We ran PBEsol on r2SCAN+rVV10 geometries on an isolated slab with 6 metal-atom layers built from bulk ferroelectric Pca21 HfO2 in the (100) orientation (polar axis c, with 2 HCl taken up on each face per 25 Å² cell) (remark: not checked against measurements) and found that its specific surface energy (mean of both faces, relative to the crystal and free HCl at 0 K) is -0.03 J m-2, its E_form from bulk monoclinic P21/c and free molecular HCl at 0 K is 51.2 meV per cation, its bulk energy difference ΔE, parent phase minus monoclinic (P21/c) phase is 60.0 meV per cation and its mean HCl uptake energy per molecule, relative to the adsorbate-free film (negative if downhill) is -1.314 eV.